DFT results

S at the [1-10] Σ19 (116) symmetric tilt grain boundary in bcc Mo, one solute atom per 0.61 nm²; GGA-PBEsol (remark: only its sign in r2SCAN was checked against measurements); Rice-Wang change in work of separation per solute atom, solute at its most stable site on either fracture surface (negative if embrittling) -1.50 eV
a bilayer of α-In2Se3-type Ga2Se3 (fourfold side down) on α-In2Se3-type Ga2Se3 (fourfold side up) with its upper layer shifted 7/12 of the cell's long diagonal from AcBbA AcCbA stacking, sites lettered from the bottom, anions in capitals, AcBbA BaAcB is at 1/3; r²SCAN+rVV10 (remark: not checked against measurements); energy relative to AcBbA BaAcB stacking 7.83 meV per unit cell; spacing of the atomic planes bounding the van der Waals gap 3.357 angstrom